Simulation summary

Formula  Symmetry  Theory  Remark  Total magnetic moment per atom [μ_B/atom]
Pt4Zr3  R-3, No. 148  r2SCAN meta-GGA  -  0.00
Br5MnRb3  I4/mcm, No. 140  r2SCAN meta-GGA  the magnetic order is undecided  0.00
Cu7Mn11O24  P1, No. 1  r²SCAN+U  -  0.86
O48Pb15WZr16  P1, No. 1  r2SCAN meta-GGA  -  0.05